DFT results

compound; space group; method; result
MgNi4Cu intermetallic; F-43m; DFT-PBEsol; "density 7.52 g/cm³; states at Fermi level 0.92 per eV per atom"
NiRh intermetallic; P-6m2; DFT-r2SCAN; "largest atomic moment 1.05 μB; magnetisation 0.84 T; size of the spin polarisation at Fermi level 66 %; lead of parallel spins over the best other order 72.8 meV per magnetic atom"
K2Cr(BO3)2; R-3m; r2SCAN+rVV10; "shear modulus 34.5 GPa; Young's modulus 92.5 GPa"
Y2MgCu2; P4/mbm; DFT-r2SCAN; "density 5.07 g/cm³; energy above competing phases -13 meV/atom; cohesive energy 3.78 eV/atom; states at Fermi level 1.07 per eV per atom"
lanthanum molybdenum oxide (La2MoO6); P-3; DFT-r2SCAN; energy of formation -3.1 eV per atom
V3Ni3B2P; P-62m; a learned potential, which relaxed it where DFT didn't; "volume, as a learned potential alone relaxes it 10.28 Å³ per atom; formation energy, as a learned potential alone relaxes it -0.529 eV per atom; energy above rivals, as a learned potential alone relaxes it 128 meV per atom"
TlBi2; P63/mmc; DFT-r2SCAN; "density 9.79 g/cm³; energy above competing phases 90 meV/atom; cohesive energy 2.14 eV/atom; states at Fermi level 0.49 per eV per atom"
Ag2AlTe2I; I-4m2; r2SCANh; "calculated least direct gap 1.65 eV; density 5.39 g/cm³"